Mg2Sn2SSe3 (space group P3m1) was studied in DFT (r2SCAN), where its V/N equals 30.5 Å^3/atom.
SrSbAsO6 (space group P-31m) was studied in evGW0@PBEsol, where its theoretical Eg^dir equals 5.592 eV.
Within BEEF-vdW, CuPtCo5 (space group I4mm) (+2.25% shear strain between [110] and [001]) is found to have a net magnetic moment μ of 1.22 μB per atom.
Cr2W3 (space group P4/mmm) was studied in hybrid DFT (HSE06) (remark: doubtful: it includes the strain energy of another functional's geometry), where its formation energy equals 0.42 eV/atom.